When V_Ag^{×} in Ba2MgAg2 [P4/mbm, tetragonal] (30-site supercell, all Δμ = 0 relative to the elemental phases) is calculated with PET-MAD-S 1.6 (machine-learned potential), the E_form is 0.35 eV.
When V_Au^{×} (site 4 of 4) in Au4InSi [P-1, triclinic] (36-site supercell, all Δμ = 0 relative to the elemental phases) is calculated with HSE06 (remark: doubtful: it includes the strain energy of another functional's geometry), the E_form is 0.44 eV.
We ran optB88-vdW on V_Bi^{×} in Pd3AuBi2Sb6 [R-3, rhombohedral] (48-site supercell, all Δμ = 0 relative to the elemental phases) (remark: doubtful: it includes the strain energy of another functional's geometry) and found that its E_form is 0.58 eV.
When V_Mg^{×} in MgScS2 [R-3m, rhombohedral] (28-site supercell, all Δμ = 0 relative to the elemental phases) is calculated with LDA (remark: doubtful: it includes the strain energy of another functional's geometry), the E_form is -0.17 eV.
We ran PET-OMAD-S (machine-learned potential) on a neutral Si vacancy (site 2 of 3) in Ca2TaPt3Si4 [P-4m2] (40-atom cell, from the pure elements) and found that its E_form is 1.45 eV.
We ran r2SCAN on In_i^{×} in ScIn2AlN4 [P3m1, trigonal] (32-site supercell, all Δμ = 0 relative to the elemental phases) and found that its E_form is 6.82 eV.
We ran PBEsol on V_Sb^{×} (next to 8 Cs and 3 K) in Cs4RbKSb2 [P-6m2, hexagonal] (32-site supercell, all Δμ = 0 relative to the elemental phases) and found that its E_form is 2.39 eV.
When V_Al^{×} in SrZn2AlSi [I4mm, tetragonal] (25-site supercell, all Δμ = 0 relative to the elemental phases) is calculated with HSE06 (remark: doubtful: it includes the strain energy of another functional's geometry), the E_form is 1.33 eV.
We ran PBEsol on V_In^{×} in Ba3InS4Cl [I4/mcm, tetragonal] (36-site supercell, all Δμ = 0 relative to the elemental phases) and found that its E_form is 4.14 eV.
When Nb_W^{×} (next to 6 Ge and 4 Si) in Nb2W2Ge3Si5 [Pmm2, orthorhombic] (24-site supercell, all Δμ = 0 relative to the elemental phases) is calculated with r2SCAN, the E_form is -0.75 eV.
When a neutral W vacancy (site 2 of 2) in W3Pt11 [Pm] (28-atom cell, Pt-rich) is calculated with rMS-RPBEl (remark: doubtful: it includes the strain energy of another functional's geometry), the E_form is 1.20 eV.
When V_Ni^{×} (site 2 of 2) in RuNi3Si8 [Fmmm, orthorhombic] (24-site supercell, all Δμ = 0 relative to the elemental phases) is calculated with r2SCAN, the E_form is 2.47 eV.
When Sc_Zn^{×} in ScZnCrO4 [Imma, orthorhombic] (28-site supercell, all Δμ = 0 relative to the elemental phases) is calculated with PBEsol, the E_form is -2.98 eV.
When a neutral Pd-on-Te antisite in Pd3Te2 [R32] (35-atom cell, Pd-rich) is calculated with r2SCAN, the E_form is 1.74 eV.
When S_Ge^{×} (site 3 of 5) in SnGe5SSe5 [Pm, monoclinic] (24-site supercell, all Δμ = 0 relative to the elemental phases) is calculated with PBEsol (remark: doubtful: it relaxed to a cell whose proportions differ from the given one's by over 8%), the E_form is 1.47 eV.
When Sn_Ag^{×} in AgSn2 [I4/mmm, tetragonal] (supercell size: 27 atoms, chemical potential limit: Ag-rich) is calculated with LDA (remark: doubtful: it includes the strain energy of another functional's geometry), the E_form is -0.09 eV.